Task: estimate the PET-OMat-S (machine-learned potential) result for YSi2 (space group P6/mmm) (+1.12% shear strain between [1-100] and [11-20]).
Answer: energy relative to the unstrained cell 0.017 meV/atom and shear stress 0.014 GPa

Q: What does Stillinger-Weber (force field) give for Hg7Se5Te2 (space group R3m, No. 160) (-1.5% biaxial strain in the (0001) plane)?
A: The energy relative to the unstrained cell is 3.142 meV/atom and the mean in-plane stress, positive in tension is -1.129 GPa.

Task: estimate the r2SCAN result for SC16 GaAs (-1.5% uniaxial strain along [111]).
Answer: energy relative to the unstrained cell 1.752 meV/atom and uniaxial stress, positive in tension -1.839 GPa

Q: What does MACE-MPA-0 (machine-learned potential) give for Ba3Sr3Ir3Al2Ga (space group Cm, No. 8) (+1.6% uniaxial strain along [010], other dimensions held)?
A: The energy relative to the unstrained cell is 1.195 meV/atom and the uniaxial stress, positive in tension is 0.668 GPa.

Q: What does SevenNet-0 (machine-learned potential) give for PtZn7 (space group Fm-3m, No. 225) (+1.5% biaxial strain in the (110) plane)?
A: The energy relative to the unstrained cell is 0.267 meV/atom and the mean in-plane stress, positive in tension is 0.301 GPa.

Q: What does rigid-ion Morse (force field) give for ZrSnSi2O8 (space group I-4, No. 82) (-1.5% biaxial strain in the (001) plane)?
A: The energy relative to the unstrained cell is 8.260 meV/atom and the mean in-plane stress, positive in tension is -9.033 GPa.

Q: What does r2SCAN give for Sc2Ni9Ga (space group P4/mmm, No. 123) (-2.4% biaxial strain in the (001) plane) (remark: doubtful)?
A: The energy relative to the unstrained cell is 9.447 meV/atom and the mean in-plane stress, positive in tension is -5.539 GPa.

Q: What does PET-OMat-S (machine-learned potential) give for Cs2Lu2Bi2S (space group I4/mmm, No. 139) (+2.4% uniaxial strain along [100])?
A: The energy relative to the unstrained cell is 4.904 meV/atom and the uniaxial stress, positive in tension is 1.642 GPa.

Q: What does PBEsol give for Pd7PbP2 (space group I4/mmm, No. 139) (+2.4% biaxial strain in the (001) plane)?
A: The energy relative to the unstrained cell is 15.48 meV/atom and the mean in-plane stress, positive in tension is 6.219 GPa.

Task: estimate the r2SCAN result for Rh8Au (space group I4/mmm, No. 139) (-1% biaxial strain in the (001) plane) (remark: doubtful).
Answer: energy relative to the unstrained cell 3.665 meV/atom

Q: What does PET-MAD-S 1.6 (machine-learned potential) give for PbFCl-type LaSF (-0.5% biaxial strain in the (001) plane)?
A: The energy relative to the unstrained cell is 0.449 meV/atom and the mean in-plane stress, positive in tension is -0.762 GPa.

Task: estimate the PET-OMAD-S (machine-learned potential) result for La2Sn2O7 (space group Fd-3m) (+1.5% uniaxial strain along [110]).
Answer: energy relative to the unstrained cell 1.681 meV/atom and uniaxial stress, positive in tension 2.452 GPa